{"compound": "c-silicon", "system": "(Si_i + Sn_Si) complex, charge +1, spin 1/2, about Cs symmetry, nucleus: Si with 4 Si at 2.35 to 2.44 Å and 1 Sn at 2.68 Å, 2.43 Å from the atom with the most spin, mean of 2 alike", "method": "r2SCAN on HSE06 geometries", "remark": "this charge is never the stable one", "Voronoi spin population of the atom [electrons]": 0.040}
{"compound": "4H-silicon carbide", "space_group": "P63mc", "system": "W_i defect, 4H polytype, charge +1, spin 1/2, about C3v symmetry, nucleus: Si with 4 C at 1.86 to 1.89 Å, 4.93 Å from the atom with the most spin, mean of 3 alike", "method": "PBEsol on HSE06 geometries", "Voronoi spin population of the atom [electrons]": 0.003}
{"compound": "m-hafnium oxide", "system": "(N_i + N_i) complex, charge -1, spin 1/2, about Ci symmetry, nucleus: Hf with 7 O at 2.09 to 2.35 Å and 2 N at 2.12 to 2.82 Å, 2.12 Å from the atom with the most spin, mean of 2 alike", "method": "r2SCAN on HSE06 geometries", "Voronoi spin population of the atom [electrons]": 0.072}
{"compound": "quartz (silica)", "space_group": "P3221", "system": "Cu_Si defect, charge -1, spin 1, about C2 symmetry, nucleus: Si with 4 O at 1.60 to 1.62 Å, 5.91 Å from the atom with the most spin, mean of 2 alike", "method": "HSE06 hybrid DFT", "Voronoi spin population of the atom [electrons]": 0.001}
{"compound": "hafnon (hafnium silicate)", "system": "V_Hf defect, charge -3, spin 1/2, about Cs symmetry, nucleus: Hf with 8 O at 2.11 to 2.26 Å, 4.56 Å from the atom with the most spin", "method": "DD-PBE0 on HSE06 geometries", "remark": "this charge is never the stable one", "Voronoi spin population of the atom [electrons]": -0.001}
{"compound": "beta-silicon nitride", "system": "Si_N defect, charge +2, spin 1/2, on the N site with 3 Si at a mean 1.73 Å, about C1 symmetry, nucleus: Si with 3 N at 1.68 to 1.70 Å and 1 Si at 2.33 Å, 2.33 Å from the atom with the most spin", "method": "DD-PBE0 on HSE06 geometries", "Voronoi spin population of the atom [electrons]": 0.160}
{"compound": "ordered Hf0.5Zr0.5O2", "space_group": "Pc", "system": "Ti_Hf defect, polar orthorhombic phase, Hf and Zr in alternate (001) planes, charge -1, spin 1/2, about C1 symmetry, nucleus: Hf with 7 O at 2.04 to 2.30 Å, 3.75 Å from the atom with the most spin", "method": "HSE06 hybrid DFT", "Voronoi spin population of the atom [electrons]": 0.002, "atomic d spin population ρd (PAW sphere) [electrons]": 0.001}
{"compound": "sinoite (disilicon dinitride oxide)", "system": "Cu_Si defect, charge -2, spin 1/2, about C1 symmetry, nucleus: Si with 1 O at 1.57 Å and 3 N at 1.74 to 1.75 Å, 3.02 Å from the atom with the most spin", "method": "PBEsol on HSE06 geometries", "Voronoi spin population of the atom [electrons]": 0.005}